DFT results

PBEsol (partly with r2SCAN force constants) + T-matrix and Boltzmann transport predicts that F on C's site in 4H-SiC (space group P63mc) (4H polytype, hexagonal (h) C site, charge +1, F relaxed off the site, no free-carrier scattering, 1e20 defects/cm³) (remark: the same calculation in r2SCAN missed its lab check on dopants that give free carriers; the defect's scattering is probably a little low; from a small supercell, whose images affect the defect strongly; rough, as an atom is too loosely held to be harmonic) has a mean phonon-defect scattering rate (2 THz) of 2.7 ns⁻¹, a mean phonon-defect scattering rate (3 THz) of 57 ns⁻¹, a mean phonon-defect scattering rate (4 THz) of 290 ns⁻¹, a mean phonon-defect scattering rate (6 THz) of 140 ns⁻¹, a mean phonon-defect scattering rate (8 THz) of 100 ns⁻¹ and a mean phonon-defect scattering rate (12 THz) of 100 ns⁻¹.